Calculated properties

Task: estimate the r2SCAN ΔSCF result for the sulfur-oxygen pair (S_Ge–O_i) in diamond-cubic Ge (at the measured lattice, charge +2, atom: O with 2 Ge at 1.76 to 1.81 Å, part of the defect) (remark: such values missed their lab check; one k-point can split like atoms by about 0.3 eV).
Answer: O 1s BE shift referenced to the O_i defect with charge 0 0.72 eV, initial-state contribution to the O 1s core-level shift relative to interstitial O in charge state 0 0.72 eV and final-state contribution to the O 1s core-level shift relative to interstitial O in charge state 0 0.00 eV

Task: estimate the DLPNO-CCSD(T)/CBS//B3LYP-D4 plus ωB97M-V/SMD solvation result for the aqueous reaction CH3C(O)OOH + SiH2F(SiH3) → CH3COOH + SiH2F(OSiH3) (undissociated molecules at 1 mol/L in pure water, no explicit solvent) (remark: checked against only a few measurements).
Answer: ΔrG(25 °C) -546.9 kJ mol⁻¹